HfZr2AlC4 in Pmmm | DFT-r2SCAN | lattice parameter a 3.274 angstrom | b 4.612 angstrom | unit-cell parameter c 6.508 angstrom
Al2CNTi4 in P-3m1 | DFT-PBEsol | density of states N(E) averaged over approximately EF ± 0.4 eV 0.425 states/eV per atom
O5Ta2 in Cmmm, neutral vacant O site (Va_O) (site 2 of 3), -1% biaxial (001) strain, 28-atom supercell, Ta-rich conditions | DFT-r2SCAN (remark: doubtful: it includes the strain energy of another functional's geometry) | E_form 1.8 eV
ClIn (100) in Cmcm, slab thickness = 8.6 Å | rSCAN (remark: doubtful: it includes the strain energy of another functional's geometry) | specific surface energy 0.1 J/m^2
B2CoNi in Pmn21 | DFT-PBEsol | electronic density of states at the Fermi level N(EF) 0.436 states/eV per atom
CN2Ti3 (10-10) in P-3m1, slab thickness = 10.4 Å | DFT (LDA) | density of states N(E) averaged over approximately EF ± 0.2 eV 0.385 states/eV per atom
AsIn3Sb2 in Imm2 | MACE-MPA-0 (machine-learned potential) | V/N 34 Å^3/atom
Al2GaP4Sc (110) in P4/mmm, slab thickness = 10.3 Å | DFT (LDA) | work function 5.0 eV
R8 Sn (11-20), 18.3 Å thick hydrogen-passivated film | DFT-PBEsol | film thickness t between the outermost non-hydrogen atom centers 16.90 angstrom | minimum interatomic distance excluding H atoms 2.810 angstrom
ordered NiS0.5Se0.5 in P4mm, isolated sheet, 1-layer | rev-vdW-DF2 | formation enthalpy -0.2 eV/atom
SSeV in P3m1 | PBE+D3(BJ) | density of states N(E) averaged over approximately EF ± 0.2 eV 0.787 states/eV per atom | mean Fermi speed 2.980 10⁵ m/s
ordered InGa0.5Al0.5O3 in P-6m2, neutral interstitial In (In_i), 30 atoms per supercell, pure elements as reference | DFT-PBE | E_form 5.7 eV